When a slab model of the (111) surface of Ag3Au (about 7 Å thick, with Cd for the outermost Ag) is calculated with PBE, the density of electronic states g(E) within roughly 0.2 eV on either side of the Fermi level is 0.325 states/eV per atom. We ran PBE on the W3GeSi5 (100) surface in Fmm2 (6.8 Å film) and found that its density of electronic states g(E) within roughly 0.2 eV on either side of the Fermi level is 0.709 states/eV per atom. When D019 Mg3Sn is calculated with r2SCAN, the density of electronic states g(E) within roughly 0.2 eV on either side of the Fermi level is 0.417 states/eV per atom. We ran WC on NiAs-type VP and found that its density of electronic states g(E) within roughly 0.2 eV on either side of the Fermi level is 0.607 states/eV per atom and its ⟨vF⟩ is 2.447 10⁵ m/s. When a slab model of the (001) surface of In (about 7 Å thick) is calculated with PBEsol, the density of electronic states g(E) within roughly 0.2 eV on either side of the Fermi level is 0.556 states/eV per atom. We ran PBEsol on the (001) surface of CrSi in P213 (11.4 Å film) (remark: doubtful) and found that its density of electronic states g(E) within roughly 0.2 eV on either side of the Fermi level is 1.031 states/eV per atom. When the ordered InP0.5Sb0.5 (11-20) surface in R-3m (6.0 Å film) is calculated with PBE, the density of electronic states g(E) within roughly 0.2 eV on either side of the Fermi level is 0.678 states/eV per atom. When the (100) surface of CaRuO3 in Pnma (5.5 Å film) is calculated with PBEsol (remark: doubtful), the density of electronic states g(E) within roughly 0.2 eV on either side of the Fermi level is 0.730 states/eV per atom. When the ScTaB2 (110) surface in Pmn21 (8.4 Å film) is calculated with rev-vdW-DF2, the density of electronic states g(E) within roughly 0.2 eV on either side of the Fermi level is 0.524 states/eV per atom. We ran PBE on the fluorite-type CoSi2 (111) surface (15.3 Å film) and found that its density of electronic states g(E) within roughly 0.2 eV on either side of the Fermi level is 0.458 states/eV per atom. When the MoRuP (10-10) surface in P-62m (5.2 Å film) is calculated with r²SCAN+rVV10, the density of electronic states g(E) within roughly 0.2 eV on either side of the Fermi level is 1.134 states/eV per atom. When CrB-type SrSi in Cmcm is calculated with r²SCAN+rVV10, the density of electronic states g(E) within roughly 0.2 eV on either side of the Fermi level is 0.320 states/eV per atom. When the (100) surface of Cu2Sb-type MnAlGe in P4/nmm (9.6 Å film) is calculated with PBE, the density of electronic states g(E) within roughly 0.2 eV on either side of the Fermi level is 0.547 states/eV per atom, the spin polarization ratio near the Fermi energy is -13.29 % and the maximum spin magnetic moment on a single atom is 2.612 μ_B. When the PdNiSi2 (010) surface in Pmn21 (5.4 Å film) is calculated with PBEsol, the density of electronic states g(E) within roughly 0.2 eV on either side of the Fermi level is 0.663 states/eV per atom. We ran PBE on a slab model of the (110) surface of NiAl (about 8 Å thick) and found that its density of electronic states g(E) within roughly 0.2 eV on either side of the Fermi level is 0.545 states/eV per atom. When the NiBiP (100) surface in Pca21 (12.0 Å film) is calculated with PBE, the density of electronic states g(E) within roughly 0.2 eV on either side of the Fermi level is 0.390 states/eV per atom.